With r2SCAN+rVV10, we obtain for the (11-20) surface of Ba2NiCu (R3m) (6.4 Å film) a surface energy of 0.62 J/m2.
Calculations on a sheet of ScSbSe2Te (Cm) (2 layers) with rVV10 (remark: doubtful: the gap is so narrow that the bands may be inverted) yield a mean electron effective mass of 0.34 m_e.
With HSE06 hybrid DFT, we obtain for the (11-20) surface of Mg2NiSi (P63/mmc) (10.2 Å film) (remark: doubtful: it includes the strain energy of another functional's geometry) a surface energy of 1.14 J/m2.
Calculations on a substitutional antimony impurity at the silicon site (Sb_Si) in wurtz-stannite CdAg₂SiS₄ (1 in 4) with DFT (PBEsol) yield a net spin moment of the cell of 0.926 μB and a largest spin moment on one atom of 0.156 μB.